Formula & Space group & System & Functional & Result \\
\hline
CoNi3 & R-3m & +1.6% biaxial strain in the (0001) plane & r²SCAN & strain perpendicular to the (0001) plane -0.868 % \\
tetragonal Ag2ZnPbTe4 & I-42m, No. 121 & at a pressure of 2 GPa & GGA-PBEsol & electronic DOS in a window of about ±0.2 eV centered on the Fermi energy 0.322 states/eV per atom \\
ZrOSe & P4/nmm & - & HSE & calculated Eg^dir 1.320 eV \\
Ca2CuSi & Fm-3m & - & vdW-DF-cx & ΔHf -0.3 eV/atom \\